compound, space group, system, theory, remark, result
amorphous Al2O3 with 7.2 OH per nm², -, "dicarbonyl(methylcyclopentadienyl)(nitrosyl)molybdenum adsorbed on a full inhibitor layer of aniline (bound by aniline + OH* → C6H6N* + H2O; 4.5 per nm²), 1.11 nm² cell", optB88-vdW//r2SCAN+rVV10, not checked against measurements; one patch of a glass that a learned potential made; the slab has a lower form, energy change on adsorption of the intact molecule (negative if bound) -0.76 eV
bare Cu(111), -, "reaction Hf(NMe2)4 → C8H23HfN4* + H* (by C-H scission; Hf(NMe2)4 = tetrakis(dimethylamido)hafnium) at a full inhibitor layer of 2,2,6,6-tetramethyl-3,5-heptanedione (enol) (bound by Hthd → C11H19O2* + ½ H2; 1.3 per nm²), 1.48 nm² cell", rev-vdW-DF2//r2SCAN+rVV10, "not checked against measurements; the inhibitors move aside, over an unknown barrier", "TS energy relative to separated reactants 0.26 eV; activation barrier from the adsorbed state 1.08 eV; reaction energy to the adsorbed products, relative to the separated reactants 0.01 eV"
aqueous cleavage of the Al-N bond of [Al(OH)3-NH2]⁻ (a cluster model of AlN in an alkali) by F⁻, -, "3 additional explicit waters, etchant concentration 1 mol/L, via initial coordination of the entering group to the metal", r2SCAN-D4/SMD//B3LYP-D4, "this method missed its lab check; the change with temperature is unreliable; continuum solvation is poor at so high a charge; the metal has fewer neighbors than in many solids, so may react far more easily than its film; the metal may hold too few waters; ωB97M-V's barriers on metals are below measured ones", log10 of the Eyring rate constant per bond (s⁻¹) at 80 °C and 1 M etchant 7.0
LiNbO3, "R3c, #161", "LiNbO3 structure, sheared on the (0001) plane in the [1-100] direction, all other stresses zero", r2SCAN meta-GGA, -, volumetric strain at a shear strain of 1.4% 0.0 %; volumetric strain at a shear strain of 3.5% 0.2 %; volumetric strain at a shear strain of 7% 0.7 %; volumetric strain at a shear strain of 10.5% 1.6 %; volumetric strain at a shear strain of 12.2% 2.3 %; volumetric strain at a shear strain of 14% 3.0 %
single Fe atom on freestanding monolayer 1H-MoSe2 with a V_Mo defect, -, -, HSE06+rVV10 on r2SCAN+rVV10 geometries, the same calculation in r2SCAN+rVV10 missed its lab check, "E_b at the lowest-energy site, relative to the free atom (positive = bound) 7.08 eV; energy at the most stable site relative to an adatom on the pristine sheet -6.35 eV"
2H-AlN, -, "O substitutional on N complexed with the H interstitial, charge 0, atom: N with 4 Al at 1.85 to 1.91 Å, 2.3 Å from the defect", PBEsol ΔSCF on r2SCAN geometries, such values missed their lab check, N 1s binding energy shift with respect to the pristine bulk -0.32 eV
gaseous IrHF⁻, -, "triplet, anion of: fluorohydridoiridium", ωB97X-D3(BJ), -, zero-point vibrational energy 0.207 eV
the gas-phase dissociative electron attachment e⁻ + IrOF3 → IrF3 + O⁻, -, -, PBE0-D3(BJ)//ωB97X-D3(BJ), not checked against measurements, thermochemical threshold at 0 K 2.49 eV
amorphous phase of In-Ga-Zn-O with 1:3:6 cation stoichiometry, -, "O atom (bonded to 2 Ga and 1 Zn; 2.95 Å from the defect) at an O vacancy holding one H (charge +1; as H on metal; the missing O was bonded to 1 In, 1 Ga and 1 Zn; nearest metals Ga at 2.0 Å, Zn at 2.3 Å, In at 2.7 Å, Zn at 3.3 Å and Zn at 3.5 Å)", HSE06 on r2SCAN geometries, such values missed their lab check; a learned potential made the glass; includes a lasting rearrangement of the glass, ¹⁷O QCC (C_Q) 5.32 MHz
dissociation of surface-bound cyclo[CH2CH2CH2CH2CH] into cyclo[CH2CH2CH2CHCH]* and H* on Mo3Si(110) terminated by Si, -, -, harmonic transition-state theory on r2SCAN+rVV10//rev-vdW-DF2, the same calculation in rev-vdW-DF2 missed its lab check on barriers, "log10 of the forward rate constant in s⁻¹ at 200 °C 1.7; log10 of the forward rate constant in s⁻¹ at 300 °C 3.6; log10 of the forward rate constant in s⁻¹ at 400 °C 5.0; log10 of the reverse rate coefficient in s⁻¹ per surface site at 300 °C, for unit coverages of the reacting species 9.4"
gaseous MoCl(NEtMe), -, name: chloro(ethylmethylamido)molybdenum, ωB97M-V//ωB97X-D3(BJ), not checked against measurements, adiabatic ionization energy (rearranged cation) 6.68 eV
WO2(C2H4)Cl(ads) on W(110), -, -, r2SCAN+rVV10//rev-vdW-DF2, "the same calculation in rev-vdW-DF2 missed its lab check; some starts fell apart, so it may be short-lived", "formation energy E_f with respect to solid tungsten and gaseous CH4, HCl, H2O and H2 -3.07 eV"
calcium-doped TiO2 anatase (1 Ca in place of titanium and 1 vacant oxygen site in 8 formula units), -, "lowest-energy configuration found, zero stress, space group Cm, ideal anatase axes with a ≤ b", r2SCAN+rVV10, "this method missed its lab check; the anatase cell is probably only metastable; the cell is polar, so this may be a frozen ferroelectric's response", soft-mode frequency along the a axis 119 cm-1; soft-mode frequency along the b axis 102 cm-1; frequency of the soft mode polarized along c 335 cm-1; fraction of the a-axis ionic permittivity due to the soft mode 0.31; soft-mode dielectric strength normalised to the sum over all polar phonons (E ∥ b) 0.19; soft-mode share of the c-axis lattice permittivity 0.12
gaseous (dimethylamino)trimethylsilane (SiMe3(NMe2)), -, "C atom (bonded to 3 H and N; one of 2 alike), one molecule in free space", r2SCAN on r2SCAN+rVV10 geometries, -, "Bader charge on C in the ground state 0.34 e; QTAIM charge of C in the presence of the core hole, including the hole's charge -0.76 e"
C6* (chain) → CCCC* + C2* on Al/Sc-terminated Al3Sc(111), -, chain-C6: a chain of bare carbon atoms, harmonic transition-state theory on rev-vdW-DF2, this method missed its lab check on barriers; the surface itself rearranges, "log10 of the reverse rate coefficient in s⁻¹ per surface site at 300 °C, for unit coverages of the reacting species 1.9"
gaseous RuCl(CO)4, -, name: tetracarbonylchlororuthenium, ωB97M-V without VV10//ωB97X-D3(BJ), not checked against measurements, mean static electronic polarizability ⟨α⟩ 16.5 Å3
"polar orthorhombic (Pca21) HfO2 with La on 6.25% of the cation sites, Ce on 3.12% of the cation sites and compensating vacancies on 1.56% of the O sites", -, "stress-free, one quasi-random Hf29La2CeO63 cell, single domain, axis 1 the long one and 3 along the polarization as counted from fluorite", DFT (PBEsol), not checked against measurements, "piezoelectric tensor component d33 -2.6 pm/V; piezoelectric tensor component d31 -2.1 pm/V; piezoelectric tensor component d32 -2.0 pm/V; piezoelectric tensor component d15 -2.7 pm/V; piezoelectric tensor component d24 7.9 pm/V; piezoelectric strain coefficient d33,f of a laterally clamped film, along c -3.92 pm/V"
intermediate in the gas-phase exchange of ligands between MoCl5 and AlI3 to give MoCl4I and AlClI2, -, "doublet, with both the old and the new bonds", ωB97X-D3(BJ), -, "ΔS(298 K, 1 bar) relative to separated reactants -184.3 J/(mol K); sum of Hirshfeld charges on the atoms of the first reactant 0.11 e; integrated spin density on the atoms of reactant 1 0.98"
a-SiO2 with a surface OH coverage of 4.1 per nm², -, "reaction O-H* + MoOF4 → O-MoOF3* + HF at a full inhibitor layer of bis(dimethylamino)dimethylsilane (bound by SiMe2(NMe2)2 + H* → SiC4H12N* + C2H7N; 2.1 per nm²), A = 1.45 nm², P = 10 Pa", transition-state theory on rev-vdW-DF2//r2SCAN+rVV10, not checked against measurements; one patch of a glass that a learned potential made; the slab has a lower form; with estimated vibrations, "Arrhenius activation energy of the surface reaction starting from the adsorbed state at 400 °C 1.31 eV; decadic logarithm of the rate coefficient in s⁻¹ for reaction out of the adsorbed state at 400 °C 3.4; log k_b (base 10, backward reaction, s⁻¹) at 400 °C 11.3; base-10 logarithm of the reactive sticking coefficient, 400 °C -8.0"
isolated Ir adatom on Co(0001) under 3% biaxial tensile strain, -, -, transition-state theory on RPBE, not checked against measurements, per-path rate constant for hopping in the lowest-barrier direction at 25 °C 5.2e+09 s⁻¹; per-path rate constant for hopping in the lowest-barrier direction at 100 °C 1.7e+10 s⁻¹; per-path rate constant for hopping in the lowest-barrier direction at 250 °C 6.8e+10 s⁻¹
clean Ru(0001), -, "reaction C6H17N2Si* + H2O → SiMe2(NMe2)2 + OH* at a full inhibitor layer of bis(dimethylamino)dimethylsilane (bound by SiMe2(NMe2)2 → SiC6H17N2* + ½ H2; 1.9 per nm²), 1.57 nm² of surface per supercell", r2SCAN+rVV10, the reference surface relaxed to a lower form, q_Bader of the reacting C atom at the transition state -1.24 e; q_Bader of the reacting O atom at the transition state -1.15 e; q_Bader of the reacting H atom at the transition state 0.47 e
isolated Xe⁰–Hf⁰ atom pair, -, "lowest electronic state found, head-on collision, vs. center-of-mass energy", scalar-relativistic MP2, "not checked against measurements; lacks spin-orbit coupling, which matters here", turning-point distance for a collision energy of 1 eV 2.593 angstrom; turning-point distance for a collision energy of 3 eV 2.280 angstrom; turning-point distance for a collision energy of 10 eV 1.935 angstrom; turning-point distance for a collision energy of 30 eV 1.621 angstrom; turning-point distance for a collision energy of 100 eV 1.289 angstrom
InGaZnO4 in a low-density amorphous state at 4.75 g/cm³, -, "O atom (bonded to 2 In and 1 Ga; 3.90 Å from the defect) (the higher in shift of 2 such) at interstitial H (charge -1; as H on metal; nearest metals Ga at 1.5 Å, In at 3.0 Å, Ga at 3.2 Å, Ga at 3.4 Å and Ga at 3.5 Å)", r2SCAN meta-GGA, "not checked against measurements; a learned potential made the glass; usually not the lowest form at this charge; without the cell's charged background, about 0.2 eV higher per unit of positive charge; with the core hole its sign may differ", initial-state O 1s core-level binding energy shift relative to the O average in the defect-free film -0.48 eV; initial-state O 1s core-level binding energy shift relative to the same atom in the defect-free structure -0.04 eV
Si(110) with H termination away from the reaction site, -, "reaction CH3* + H* → CH4(g) (recombinative desorption) at two top atoms that surface each other across a trough (Ge-CH3 and Ge-H), slab model with a 1.25 nm² lateral cell", HSE06-D3(BJ)//r2SCAN+rVV10 with a ωB97M-V cluster correction, "r2SCAN+rVV10 missed its lab check on barriers; a state with two lone dangling bonds may have a lower, spin-polarized form", reaction barrier referenced to the starting point of the path 2.78 eV